Computed values

- amorphous InGaZnO4, 10 O atoms (those within 4 Å of the defect) at interstitial H (charge -1; as H on metal; nearest metals Ga at 1.6 Å, In at 2.5 Å, In at 2.8 Å, In at 3.1 Å and Ga at 3.2 Å): DFT-r2SCAN (remark: not checked against measurements; a learned potential made the glass; usually not the lowest form at this charge; without the cell's charged background, about 0.2 eV higher per unit of positive charge) mean initial-state chemical shift in O 1s binding energy with respect to the same sites in the defect-free host -0.18 eV